First-principles data

ScTi₃Sn₂N₂ (P3m1)
functional: DFT-r2SCAN
nearest neighbours (Ti–N): 2.11 Å
nearest neighbours (Sc–N): 2.19 Å
nearest neighbours (Ti–Sn): 2.92 Å

MgAl₂B₂₈ (P1)
functional: DFT-r2SCAN
nearest neighbours (B–B): 1.72 Å
nearest neighbours (Al–B): 2.03 Å
nearest neighbours (Mg–B): 2.33 Å

Y₆AgTe₅ (C2/m)
functional: r²SCAN+rVV10
nearest neighbours (Ag–Y): 2.88 Å
nearest neighbours (Y–Te): 3.07 Å

Mo₂CoIr₅ (Amm2)
functional: DFT-r2SCAN
nearest neighbours (Mo–Ir): 2.65 Å
nearest neighbours (Co–Ir): 2.67 Å
nearest neighbours (Ir–Ir): 2.67 Å

K2PtRh2Se6 (C2/m)
functional: r²SCAN+rVV10
nearest neighbours (Rh–Se): 2.50 Å
nearest neighbours (Pt–Se): 2.51 Å
nearest neighbours (K–Se): 3.24 Å

C₃H₆P₂O₃ (Pmn2₁)
functional: r²SCAN+rVV10
nearest neighbours (C–H): 1.09 Å
nearest neighbours (C–O): 1.45 Å
nearest neighbours (P–O): 1.63 Å
nearest neighbours (C–P): 1.85 Å

MgPtAuZn (I4̄m2)
functional: DFT-r2SCAN
nearest neighbours (Mg–Au): 2.76 Å
nearest neighbours (Mg–Pt): 2.76 Å
nearest neighbours (Pt–Zn): 2.76 Å

Zr4Ni (C2/m)
functional: DFT-r2SCAN
nearest neighbours (Zr–Ni): 2.73 Å

ScMg₂Pt₉ (P4/mmm)
functional: DFT-r2SCAN
nearest neighbours (Mg–Pt): 2.77 Å
nearest neighbours (Pt–Pt): 2.78 Å
nearest neighbours (Sc–Pt): 2.79 Å

Ti₃TaMo₈ (Immm)
functional: DFT-r2SCAN
nearest neighbours (Mo–Mo): 2.67 Å
nearest neighbours (Ti–Mo): 2.76 Å
nearest neighbours (Ta–Mo): 2.78 Å

C₃H₇Br₂NO₂Pb (P2₁/c)
functional: r²SCAN+rVV10
nearest neighbours (N–H): 1.03 Å
nearest neighbours (H–C): 1.09 Å
nearest neighbours (C–O): 1.27 Å
nearest neighbours (H–Br): 2.41 Å
nearest neighbours (Pb–O): 2.57 Å

Sc4RhCu2In (R-3m)
functional: DFT-r2SCAN
nearest neighbours (Sc–Rh): 2.66 Å
nearest neighbours (Sc–Cu): 2.77 Å
nearest neighbours (Sc–In): 2.95 Å

Li3MnFeO6 (C2)
functional: r²SCAN+U
nearest neighbours (Fe–O): 1.85 Å
nearest neighbours (Mn–O): 1.88 Å
nearest neighbours (Li–O): 1.97 Å

Na2Zn3GeP4 (Cm)
functional: DFT-r2SCAN
nearest neighbours (Zn–P): 2.27 Å
nearest neighbours (Ge–P): 2.35 Å
nearest neighbours (Na–P): 2.90 Å

ScHfCo₂ (P4/mmm)
functional: DFT-r2SCAN
nearest neighbours (Hf–Co): 2.70 Å
nearest neighbours (Sc–Co): 2.77 Å

Zr₃Ni₄ (R3̄)
functional: DFT-r2SCAN
nearest neighbours (Zr–Ni): 2.52 Å
nearest neighbours (Ni–Ni): 2.61 Å

Sr15Pd5O24 (C2)
functional: DFT-r2SCAN
nearest neighbours (Pd–O): 2.02 Å
nearest neighbours (Sr–O): 2.44 Å

Ta₂Al₃ (C2/m)
functional: DFT-r2SCAN
nearest neighbours (Ta–Al): 2.68 Å
nearest neighbours (Al–Al): 2.79 Å

YNi₄ (C2/m)
functional: DFT-r2SCAN
nearest neighbours (Ni–Ni): 2.40 Å
nearest neighbours (Y–Ni): 2.75 Å

K3Nb2S11 (C2/c)
functional: r²SCAN+rVV10
nearest neighbours (S–S): 2.07 Å
nearest neighbours (Nb–S): 2.22 Å
nearest neighbours (K–S): 3.19 Å

Mg₃Cu₄Al₂ (C2/m)
functional: DFT-r2SCAN
nearest neighbours (Cu–Al): 2.45 Å
nearest neighbours (Mg–Cu): 2.88 Å

Ag₃SnCl₈ (C222)
functional: r²SCAN+rVV10
nearest neighbours (Sn–Cl): 2.44 Å
nearest neighbours (Ag–Cl): 2.53 Å

Zr₆Ni₂N (C2/m)
functional: DFT-r2SCAN
nearest neighbours (Zr–N): 2.26 Å
nearest neighbours (Zr–Ni): 2.59 Å

TiPdCu (I4mm)
functional: DFT-r2SCAN
nearest neighbours (Ti–Cu): 2.65 Å
nearest neighbours (Ti–Pd): 2.66 Å

Ba₂Au₄Sn₃Sb (P4̄m2)
functional: DFT-r2SCAN
nearest neighbours (Au–Sn): 2.74 Å
nearest neighbours (Au–Sb): 2.84 Å
nearest neighbours (Ba–Au): 3.64 Å

Fe3Sn (Pmmn)
functional: DFT-r2SCAN
nearest neighbours (Fe–Fe): 2.46 Å
nearest neighbours (Fe–Sn): 2.71 Å

YAgO₃ (Pbcm)
functional: DFT-r2SCAN
nearest neighbours (Ag–O): 1.97 Å
nearest neighbours (Y–O): 2.29 Å

RaPb₂As₂ (R3̄m)
functional: r²SCAN+rVV10
nearest neighbours (Pb–As): 2.89 Å
nearest neighbours (Ra–As): 3.35 Å

K₂TlNp₂O₇ (P1̄)
functional: r²SCAN+U
nearest neighbours (Np–O): 1.91 Å
nearest neighbours (K–O): 2.64 Å
nearest neighbours (Tl–O): 3.04 Å

CuCd₂V₂O₈ (P1̄)
functional: r²SCAN+U
nearest neighbours (V–O): 1.69 Å
nearest neighbours (Cu–O): 1.92 Å
nearest neighbours (Cd–O): 2.19 Å

MnAu₃ (Pmmn)
functional: DFT-r2SCAN
nearest neighbours (Au–Au): 2.83 Å
nearest neighbours (Mn–Au): 2.85 Å

Zr₂Zn₂Ga (C2/m)
functional: DFT-r2SCAN
nearest neighbours (Zn–Ga): 2.45 Å
nearest neighbours (Zr–Zn): 2.78 Å